Calculated properties

Formula, Space group, System, Method, Remark, Result
W₃Mo₃Si₂, R32, -1% biaxial strain in the (0001) plane, HSE06 hybrid DFT, -, "energy relative to the unstrained cell 4.589 meV/atom; mean in-plane stress, positive in tension -5.141 GPa"
AlMo₄W₂Ti, R3m, "+2% uniaxial strain along [0001], other dimensions held", PET-OMat-S (machine-learned potential), -, "energy relative to the unstrained cell 6.209 meV/atom; uniaxial stress, positive in tension 6.152 GPa"
Cu₃Co₃Fe₂, P4̄m2, "+2% uniaxial strain along [110], other dimensions held", EAM (force field), -, "energy relative to the unstrained cell 2.976 meV/atom; uniaxial stress, positive in tension 3.900 GPa"
β-V₂Zn₂O₇, C2/m, +1.8% shear strain between [010] and [100], PET-OMat-S (machine-learned potential), -, energy relative to the unstrained cell -3.983 meV/atom; shear stress -1.305 GPa
TiZrO₄, P2₁, +3.38% shear strain between [010] and [001], rigid-ion Morse (force field), doubtful, energy relative to the unstrained cell 4.734 meV/atom; shear stress 4.181 GPa
Sb₄TeSe₃Cl₄, P3m1, -2.4% biaxial strain in the (0001) plane, MACE-MPA-0+D3(BJ) (machine-learned potential), -, "energy relative to the unstrained cell 6.557 meV/atom; mean in-plane stress, positive in tension -1.481 GPa"
BaSr2Ti3O9, P-3m1, +2.4% biaxial strain in the (0001) plane, SevenNet-l3i5 (machine-learned potential), -, "energy relative to the unstrained cell 14.58 meV/atom; mean in-plane stress, positive in tension 7.577 GPa"
orthorhombic NiTiSi, Pnma, "+2% uniaxial strain along [100], other dimensions held", CHGNet 0.3.0 (machine-learned potential), -, "energy relative to the unstrained cell 2.636 meV/atom; uniaxial stress, positive in tension 3.162 GPa"
Ga₃Hf₅, P6₃/mcm, +1.6% biaxial strain in the (0001) plane, SevenNet-0 (machine-learned potential), -, "energy relative to the unstrained cell 3.994 meV/atom; mean in-plane stress, positive in tension 1.800 GPa"
Ni₃Pd₃Co₄, P3m1, "+2% uniaxial strain along [11-20], other dimensions held", SevenNet-l3i5 (machine-learned potential), -, "energy relative to the unstrained cell 4.239 meV/atom; uniaxial stress, positive in tension 5.211 GPa"
Hg₄MgS₂Se₃, R3m, "-2.25% biaxial strain in the (0001) plane, other dimensions held", SevenNet-0 (machine-learned potential), -, "energy relative to the unstrained cell 9.348 meV/atom; mean in-plane stress, positive in tension -2.410 GPa"
HgPtF₆, R3̄, +0.8% uniaxial strain along [0001], DFT (PBEsol), -, "energy relative to the unstrained cell 0.051 meV/atom; uniaxial stress, positive in tension 0.202 GPa"
Cu₂BaO₂, I4₁/amd, +2% uniaxial strain along [001], optB88-vdW, -, "energy relative to the unstrained cell 2.258 meV/atom; uniaxial stress, positive in tension 2.124 GPa"
TiErSi, P4/nmm, +1.6% biaxial strain in the (110) plane, MACE-MPA-0 (machine-learned potential), -, "energy relative to the unstrained cell 7.866 meV/atom; mean in-plane stress, positive in tension 3.790 GPa"
Zn₃STe₂, C222, -2.25% biaxial strain in the (001) plane, r2SCAN meta-GGA, -, "energy relative to the unstrained cell 8.300 meV/atom; mean in-plane stress, positive in tension -2.544 GPa"
Sn₄CuAg₄Au, Pm, -2% biaxial strain in the (001) plane, DFT (PBEsol), -, "energy relative to the unstrained cell 2.479 meV/atom; mean in-plane stress, positive in tension -0.932 GPa"
Al₃Cu₆Eu₂Ba, C2/m, +3.6% biaxial strain in the (010) plane, PET-OMat-S (machine-learned potential), -, "energy relative to the unstrained cell 16.07 meV/atom; mean in-plane stress, positive in tension 3.089 GPa"
Y3Tl, Pm-3m, -1.5% biaxial strain in the (111) plane, SevenNet-0 (machine-learned potential), -, "energy relative to the unstrained cell 1.965 meV/atom; mean in-plane stress, positive in tension -0.736 GPa"
SbAlCl₆, C2/m, +1% biaxial strain in the (010) plane, CHGNet 0.3.0+D3(BJ) (machine-learned potential), -, "energy relative to the unstrained cell 0.270 meV/atom; mean in-plane stress, positive in tension 0.155 GPa"
In₂Rh₈TiHf₅, P2/m, +1.2% biaxial strain in the (100) plane, PET-OMAD-S (machine-learned potential), -, "energy relative to the unstrained cell 3.632 meV/atom; mean in-plane stress, positive in tension 2.875 GPa"
Pt₆MnCr, P4/mmm, -2% biaxial strain in the (110) plane, DFT (PBEsol), doubtful, energy relative to the unstrained cell 15.49 meV/atom
HfZrSe₂Te₂, P2/m, "+3% uniaxial strain along [100], other dimensions held", r²SCAN+rVV10+SOC, -, "energy relative to the unstrained cell 2.343 meV/atom; uniaxial stress, positive in tension 0.811 GPa"
SrCaPb, Pnma, +2.4% shear strain between [010] and [001], r2SCAN meta-GGA, -, energy relative to the unstrained cell 1.545 meV/atom; shear stress 0.576 GPa
KNbO3, Pm-3m, +2% uniaxial strain along [001], PET-OMAD-S (machine-learned potential), -, "energy relative to the unstrained cell 5.463 meV/atom; uniaxial stress, positive in tension 6.733 GPa"
Sn₄CuPd, P4/mmm, +0.75% uniaxial strain along [001], PET-OMat-S (machine-learned potential), -, "energy relative to the unstrained cell 0.108 meV/atom; uniaxial stress, positive in tension 0.198 GPa"
NbHf₃O₈, P4̄m2, -0.75% biaxial strain in the (001) plane, MS2, -, "energy relative to the unstrained cell 2.653 meV/atom; mean in-plane stress, positive in tension -4.732 GPa"
Nb3B2, P4/mbm, +3% uniaxial strain along [110], PET-MAD-S 1.6 (machine-learned potential), -, "energy relative to the unstrained cell 11.32 meV/atom; uniaxial stress, positive in tension 9.371 GPa"
ScBiS3, R3c, +1% biaxial strain in the (0001) plane, r2SCAN meta-GGA, -, "energy relative to the unstrained cell 1.490 meV/atom; mean in-plane stress, positive in tension 1.049 GPa"
B19 PtTi, Pmma, "+4.5% uniaxial strain along [010], other dimensions held", MACE-MPA-0 (machine-learned potential), -, "energy relative to the unstrained cell 25.56 meV/atom; uniaxial stress, positive in tension 10.28 GPa"
RhIrSi₂, P2₁/m, "+1% biaxial strain in the (010) plane, other dimensions held", DFT (PBEsol), -, "energy relative to the unstrained cell 4.726 meV/atom; mean in-plane stress, positive in tension 5.528 GPa"
36H-SiC, -, +4.5% shear strain between [0001] and [11-20], r2SCAN meta-GGA, -, energy relative to the unstrained cell 11.37 meV/atom; shear stress 7.814 GPa
alpha-quartz GeO₂, P3₁21, "-3% uniaxial strain along [0001], other dimensions held", r2SCAN meta-GGA, -, "energy relative to the unstrained cell 5.320 meV/atom; uniaxial stress, positive in tension -3.797 GPa"